C8H7I2NS2 in #33
functional: r2SCAN+rVV10
electrons per atom (filled shells, C 2p): 2.8
band centre from the valence band top (filled shells, C 2p): -5.73 eV
electrons per atom (filled shells, H 1s): 0.7
band centre from the valence band top (filled shells, H 1s): -6.31 eV
electrons per atom (filled shells, N 2p): 3.0
band centre from the valence band top (filled shells, N 2p): -6.92 eV